DFT results

Crystal & Symmetry & Method & Result \\
\hline
Sr$_{2}$GaSn$_{2}$ & C2/m, #12 & DFT-r2SCAN & average Bader volume of Sr 21.8 Å³; average Bader volume of Ga 26.0 Å³; average Bader volume of Sn 41.1 Å³ \\
YCoGa$_{2}$ & Cmmm, #65 & DFT-r2SCAN & average Bader volume of Y 16.0 Å³; average Bader volume of Co 16.2 Å³; average Bader volume of Ga 19.8 Å³ \\
Y$_{2}$AgSe & Cmcm, #63 & DFT-r2SCAN & average Bader volume of Y 17.1 Å³; average Bader volume of Ag 31.9 Å³; average Bader volume of Se 32.0 Å³ \\
LiTl2UCl6 & No. 14 & r²SCAN+U & average Bader volume of Li 3.9 Å³; average Bader volume of Tl 32.1 Å³; average Bader volume of U 21.3 Å³; average Bader volume of Cl 32.4 Å³ \\
Zn5Ga2Al2 & Imma & DFT-r2SCAN & average Bader volume of Zn 16.8 Å³; average Bader volume of Ga 17.8 Å³; average Bader volume of Al 13.1 Å³ \\
ScCu$_{3}$Si$_{2}$ & Immm, #71 & DFT-r2SCAN & average Bader volume of Sc 10.3 Å³; average Bader volume of Cu 13.8 Å³; average Bader volume of Si 16.3 Å³ \\
Nd$_{2}$InGe$_{2}$ & P4/mbm, #127 & DFT-r2SCAN & average Bader volume of Nd 21.7 Å³; average Bader volume of In 28.7 Å³; average Bader volume of Ge 26.0 Å³ \\
SbO(PO$_{4}$) & C2/c, #15 & DFT-r2SCAN & average Bader volume of Sb 8.6 Å³; average Bader volume of P 2.7 Å³; average Bader volume of O 15.1 Å³ \\
Ba2CaReO6 & P-1 & DFT-r2SCAN & average Bader volume of Ba 22.9 Å³; average Bader volume of Ca 10.8 Å³; average Bader volume of Re 9.1 Å³; average Bader volume of O 13.5 Å³ \\
ordered Mg$_{0.5}$Cd$_{0.5}$Cr$_{2}$Se$_{4}$ & F$\bar{4}$3m, #216 & DFT-r2SCAN & average Bader volume of Mg 7.0 Å³; average Bader volume of Cd 21.6 Å³; average Bader volume of Cr 10.9 Å³; average Bader volume of Se 29.9 Å³ \\
C16H19BrN2O & P-1 & r²SCAN+rVV10 & average Bader volume of C 8.9 Å³; average Bader volume of H 6.4 Å³; average Bader volume of O 17.3 Å³; average Bader volume of N 10.6 Å³; average Bader volume of Br 34.5 Å³ \\
Li2Sc2USe6 & C2/m & DFT-r2SCAN & average Bader volume of Li 4.0 Å³; average Bader volume of Sc 10.8 Å³; average Bader volume of U 20.3 Å³; average Bader volume of Se 35.2 Å³ \\
Pd$_{5}$Zn$_{3}$ & Cmmm, #65 & DFT-r2SCAN & average Bader volume of Pd 16.1 Å³; average Bader volume of Zn 11.2 Å³ \\
ordered YTe$_{0.5}$S$_{0.5}$ & R3m, #160 & r²SCAN+rVV10 & average Bader volume of Y 16.7 Å³; average Bader volume of Te 37.7 Å³; average Bader volume of S 27.8 Å³ \\
ScCo$_{6}$Zn$_{6}$ & Immm, #71 & DFT-r2SCAN & average Bader volume of Sc 11.2 Å³; average Bader volume of Co 12.9 Å³; average Bader volume of Zn 13.7 Å³ \\
NaTlMgF$_{6}$ & P4$_{2}$nm, #102 & DFT-r2SCAN & average Bader volume of Na 7.8 Å³; average Bader volume of Tl 15.2 Å³; average Bader volume of Mg 4.6 Å³; average Bader volume of F 15.6 Å³ \\
Zr$_{3}$Fe$_{4}$Si$_{4}$ & Immm, #71 & DFT-r2SCAN & average Bader volume of Zr 13.7 Å³; average Bader volume of Fe 13.0 Å³; average Bader volume of Si 17.3 Å³ \\
Y$_{2}$Ga$_{4}$Al$_{3}$ & Cmce, #64 & DFT-r2SCAN & average Bader volume of Y 16.5 Å³; average Bader volume of Ga 24.8 Å³; average Bader volume of Al 12.9 Å³ \\
Mg$_{7}$PdIn$_{2}$ & C2/c, #15 & DFT-r2SCAN & average Bader volume of Mg 9.2 Å³; average Bader volume of Pd 54.7 Å³; average Bader volume of In 48.7 Å³ \\
Hf$_{4}$CNS$_{2}$ & P$\bar{3}$m1, #164 & DFT-r2SCAN & average Bader volume of Hf 12.4 Å³; average Bader volume of C 14.2 Å³; average Bader volume of N 12.3 Å³; average Bader volume of S 20.4 Å³ \\
Ti$_{3}$VGe$_{2}$C$_{2}$ & P3m1, #156 & DFT-r2SCAN & average Bader volume of Ti 9.2 Å³; average Bader volume of V 9.2 Å³; average Bader volume of Ge 20.6 Å³; average Bader volume of C 12.5 Å³ \\
La$_{2}$GaSb$_{4}$ & P$\bar{4}$m2, #115 & r²SCAN+rVV10 & average Bader volume of La 23.4 Å³; average Bader volume of Ga 19.8 Å³; average Bader volume of Sb 34.2 Å³ \\
PtRhTe$_{4}$ & P2/m, #10 & r²SCAN+rVV10 & average Bader volume of Pt 21.0 Å³; average Bader volume of Rh 17.9 Å³; average Bader volume of Te 27.0 Å³ \\
InSn$_{2}$Se$_{3}$ & I4/mmm, #139 & r²SCAN+rVV10 & average Bader volume of In 21.7 Å³; average Bader volume of Sn 23.2 Å³; average Bader volume of Se 29.7 Å³ \\
TiTc$_{4}$Al & Cmmm, #65 & DFT-r2SCAN & average Bader volume of Ti 9.2 Å³; average Bader volume of Tc 17.4 Å³; average Bader volume of Al 6.9 Å³ \\
Sr$_{3}$TeO$_{6}$ & R$\bar{3}$, #148 & DFT-r2SCAN & average Bader volume of Sr 17.0 Å³; average Bader volume of Te 8.4 Å³; average Bader volume of O 15.1 Å³ \\
Ba$_{11}$P$_{10}$ & Immm, #71 & r²SCAN+rVV10 & average Bader volume of Ba 28.2 Å³; average Bader volume of P 33.7 Å³ \\
BaPd & Pnma & DFT-r2SCAN & average Bader volume of Ba 29.3 Å³; average Bader volume of Pd 31.8 Å³ \\
ScTiCu$_{4}$ZnAl & P4/mmm, #123 & DFT-r2SCAN & average Bader volume of Sc 10.3 Å³; average Bader volume of Ti 10.2 Å³; average Bader volume of Cu 16.2 Å³; average Bader volume of Zn 13.5 Å³; average Bader volume of Al 11.6 Å³ \\
Rb$_{6}$AuBr$_{3}$Cl$_{2}$ & C2/m, #12 & r²SCAN+rVV10 & average Bader volume of Rb 29.3 Å³; average Bader volume of Au 50.7 Å³; average Bader volume of Br 48.3 Å³; average Bader volume of Cl 41.3 Å³ \\
Ti$_{4}$Al$_{2}$CO & P$\bar{3}$m1, #164 & DFT-r2SCAN & average Bader volume of Ti 10.6 Å³; average Bader volume of Al 20.9 Å³; average Bader volume of C 12.4 Å³; average Bader volume of O 10.4 Å³ \\
MnCmOTe2 & C2/m & DFT-r2SCAN & average Bader volume of Mn 12.3 Å³; mean atomic basin volume of curium from Bader analysis 19.5 Å³; average Bader volume of O 12.7 Å³; average Bader volume of Te 34.9 Å³ \\